Calculated properties

formula, case, theory, remark, adsorbed-product state energy with respect to the isolated reactants [eV]
bare Ru(0001) surface, "reaction Zr(NMe2)4 → C8H23N4Zr* + H* (by C-H scission; Zr(NMe2)4 = tetrakis(dimethylamido)zirconium), 1.01 nm² cell", r2SCAN+rVV10, not checked against measurements, -4.61